Compound; Symmetry; System; Theory; Remark; Result; observed
tetragonal BaPrAlTiO₆; P4mm; -; r2SCAN; -; atomic volume 11.8 Å^3/atom; -
LiSc2PSe2; P-3m1; -; evGW0 from r²SCAN; -; E_g^dir (evGW₀) 2.66 eV; -
NaFe10Co12Bi2; Pmma; -; r²SCAN, for its lowest face; -; "γ_s 0.31 J/m²; work function 3.20 eV"; -
cubic CeCu₄Ag(1 1 1); F-43m; -; r2SCAN; on the Cu side of (111), C next to Ce, H to Cu; energy of dissociatively adsorbed CH₄ with adjacent fragments, using the r²SCAN functional 0.43 eV; -
hexagonal CaAlSbTe; P6₃mc; -; r²SCAN+rVV10; -; ΔH_f -0.90 eV atom⁻¹; -
GaAlSb2; P-4m2; -; HSE06; -; calculated electronic band gap 1.10 eV; -
hexagonal Zr₅CSb₃; P6₃/mcm; -; PBEsol; -; "crystal density 7.95 g/cc; E_compound − E_competing phases -23 meV atom⁻¹; density of states at the Fermi level 0.73 per eV per atom"; -
rhombohedral Sc₃InS₆; R3; -; HSE06; -; "calculated smallest direct band-gap energy E_g,dir 2.85 eV; bandgap calculated with spin–orbit coupling (SOC) 2.39 eV; crystal density 3.43 g/cc; E_compound − E_competing phases 49 meV atom⁻¹"; -
hexagonal TaMo₄C₅; P6₃/mmc; -; PBEsol; -; magnetic moment per atom 0.00 μB/atom; -
lonsdaleite Si(21-30); -; -; r2SCAN; -; surface energy per unit area 1.40 J/m²; Si (Fd-3m): surface energy = 1.23 J/m² ({111} implied)
cubic Fe₂CoRu; F-43m; -; r2SCAN; -; magnetic moment per atom 2.28 μB/atom; -
tetragonal BaTi₃₀Tc₂₈; P4/mmm; -; r2SCAN; -; ΔH_f -0.47 eV atom⁻¹; -
monoclinic Li₅Ag₅Sc₆In₄O₂₀; C2/m; -; r2SCAN; -; optical dielectric constant calculated with r2SCAN 4.59; -
orthorhombic Ti₂PbB; Cmcm; -; r2SCAN; -; magnetic moment per atom 0.00 μB/atom; -
Na2Sr3(O2)4; C2/c; -; r2SCAN; -; optical dielectric constant calculated with r2SCAN 2.82; -
Ni4GaAl3; Im-3m; -; r2SCAN; -; ΔH_f -0.59 eV atom⁻¹; -
monoclinic Mn₂Co₅Ir₁₃; Cm; -; r2SCAN; -; calculated electronic band gap 0.00 eV; -
Ca4Mg5V6O24; I4122; (001) surface; r2SCAN; perhaps lowered by a distortion; surface energy per unit area 0.94 J/m²; -
monoclinic ordered IrSbTe₀.₅S₀.₅(1 1 0); P2₁; -; r²SCAN+rVV10; -; surface energy per unit area 0.90 J/m²; -
monoclinic Ca₂PbZrO₆; P2₁/c; -; HSE06; -; calculated electronic band gap 3.82 eV; -
Cu2CdSiS4; Pc; S vacancy; the study of a defect in HSE06 (with r²SCAN+rVV10's lattice and size correction); -; donor ionisation energy E_C − E_D calculated with HSE06 2.54 eV; -
tetragonal HgIn₂Se₄; I-42m; V_In×; r²SCAN+rVV10; -; change in net spin moment caused by a single vacancy 1 Bohr magnetons; -
hexagonal Li₂TlMgSbSe₄(10-14); P6₃mc; -; r²SCAN+rVV10; perhaps lowered by a distortion; surface energy per unit area 0.49 J/m²; -
cubic MnCu₃(1 1 1); Pm-3m; -; r2SCAN; -; workfunction 4.57 eV; -